We ran PBEsol on the (010) surface of B3PAsSb in Cm, No. 8 (film 6.8 angstroms in thickness) and found that its computed band gap is 0.45 eV. We ran r2SCAN+rVV10 on a neutral Te-on-Ta antisite (6-fold site) in TaWS3Te in P1 (24-atom cell) and found that its density of states within about 0.4 eV of the Fermi level is 0.360 states/eV per atom. We ran revM06 on ReIn6O12 in R-3, No. 148 (remark: doubtful) and found that its computed widest gap near the Fermi level is 3.285 eV. We ran r2SCAN+rVV10 on a neutral Li interstitial defect in Al2BaS2Se2 in Cccm, No. 66 (42-site supercell) and found that its net spin moment of the cell is 1 μB and its largest spin moment on one atom is 0.096 μB.